{"compound": "SrZn2O3", "space_group": "No. 71", "method": "GW (G0W0@r2SCAN)", "computed energy band gap [eV]": 3.64}
{"compound": "I-42d ZnSiAs2(101) on I-42d AgGaS2(101)", "method": "r2SCAN+rVV10", "interfacial dipole [eV]": -0.31}